crystal & space group & functional & remark & bulk over shear modulus & longitudinal sound speed [km/s] & transverse sound speed [km/s] & mean sound speed [km/s] & Debye temperature [K] & minimum lattice thermal conductivity [W/(m K)] \\
\hline
Sr$_{2}$PtZn$_{3}$Al$_{4}$ & P$\bar{4}$m2 & DFT-r2SCAN & metallic, and in good metals electrons carry most of the heat & 2.09 & 4.45 & 2.40 & 2.68 & 292 & 0.69 \\